Crystal & Symmetry & System & Method & Remark & Result \\
\hline
ZnCuPd$_3$ & Cmcm & - & DFT-PBEsol & doubtful & density of states within about 0.2 eV of the Fermi energy 0.475 states/eV per atom \\
Bi$_2$Pd$_4$Ca$_3$ & C2/m & (001)-oriented surface, 8.9 Å film & DFT-PBEsol & - & density of states within about 0.2 eV of the Fermi energy 0.359 states/eV per atom \\
W$_3$VN$_4$ & Imm2 & (100)-oriented surface, 4.2 Å film & DFT-r2SCAN & - & density of states within about 0.2 eV of the Fermi energy 0.504 states/eV per atom \\
W$_8$Nb & I4/mmm & (100)-oriented surface, 4.8 Å film & DFT-HSE06 & - & density of states within about 0.2 eV of the Fermi energy 1.018 states/eV per atom \\
ordered Hf$_{0.5}$Ti$_{0.5}$N & P6$_3$/mmc & (11$\bar{2}$0)-oriented surface, 7.7 Å film & DFT-HSE06 & - & density of states within about 0.2 eV of the Fermi energy 0.250 states/eV per atom \\
AlMn$_2$Cr & P4/mmm & (110)-oriented surface, 6.0 Å film & DFT-PBEsol & doubtful & density of states within about 0.2 eV of the Fermi energy 0.857 states/eV per atom; spin polarization P close to the Fermi level -51.93 %; highest spin moment of any atom 2.236 μ_B \\
Ni$_2$Co & I4$_1$/amd & (001)-oriented surface, 15.5 Å film & DFT-r2SCAN & - & density of states within about 0.2 eV of the Fermi energy 0.906 states/eV per atom; spin polarization P close to the Fermi level -74.23 %; highest spin moment of any atom 2.154 μ_B \\
Fe5B2 & Cmmm & (100) surface, 5.8 Å film & AM05 & - & density of states within about 0.2 eV of the Fermi energy 0.990 states/eV per atom; spin polarization P close to the Fermi level -46.93 %; highest spin moment of any atom 3.039 μ_B \\